formula, symmetry, system, theory, result
Zr3IrGa5 intermetallic, "P31m, #157", "point defect Al_Ga (12-fold site), sublattice concentration 1/15", rev-vdW-DF2, density of states within about 0.4 eV of the Fermi level 0.431 states/eV per atom
Sr5Pt2Sn intermetallic, "Fmmm, #69", "point defect Ag_Pt, sublattice concentration 1/8", DFT-r2SCAN, substitution energy 1.64 eV
Co5Cu2 intermetallic, "Immm, #71", "(100) facet, thickness t = 3.7 Å", PBEsol+DMFT, calculated band gap 0.00 eV
yttrium indium phosphide Y2InP, "R-3m, #166", -, DFT-HSE06, calculated band gap 0.00 eV